When SiH3(NMe2) adsorbed on fluorinated monoclinic HfO2(001), with 7.6 bridging F per nm² (associative (non-dissociative) adsorption at 0.95 nm⁻²) is calculated with r²SCAN+rVV10 (remark: one of several forms of this termination; the surface is metastable, as it has a lower form; at best metastable, as a reacted form is lower in r2SCAN+rVV10), the surface preparation energy (distortion to the adsorption geometry) is 0.34 eV, the ΔE_def of the adsorbate is 0.39 eV, the interaction term of the adsorption energy, with adsorbate and surface in their deformed geometries is -2.06 eV and the non-local van der Waals contribution to the adsorption energy is -0.45 eV.